## monoclinic NbTe₂ (#12), structure optimized with r2SCAN, axes chosen so that a > c > b
r2SCAN + Boltzmann transport with a constant relaxation time results
remark: this method missed its lab check on Hall coefficients for a constant mean free path; without dispersion, so weakly bound layers or chains may lie too far apart; so anisotropic that a polycrystal's value can lie far from the mean
direction-averaged initial slope dρ_H/dB of the ordinary Hall resistivity at 295 K (negative if electron-like): 4.16 ×10⁻¹⁰ m³/C

## orthorhombic CaPdSn₂ (#63), after r2SCAN structural relaxation, unit cell with a < c < b
LAK + Boltzmann transport with a constant mean free path results
remark: the same calculation in r2SCAN missed its lab check; a component's sign depends on the scattering that is assumed
ordinary Hall coefficient for B ∥ a and ω_cτ ≪ 1 at 295 K (R_H < 0 for electrons): -2.00 ×10⁻¹⁰ m³/C
low-field ordinary Hall constant at 295 K for a field applied along the b direction (positive if hole-like): 4.34 ×10⁻¹⁰ m³/C
low-field ordinary Hall coeff. (295 K, B ∥ c, n-type negative): 3.03 ×10⁻¹⁰ m³/C
direction-averaged initial slope dρ_H/dB of the ordinary Hall resistivity at 295 K (negative if electron-like): 1.79 ×10⁻¹⁰ m³/C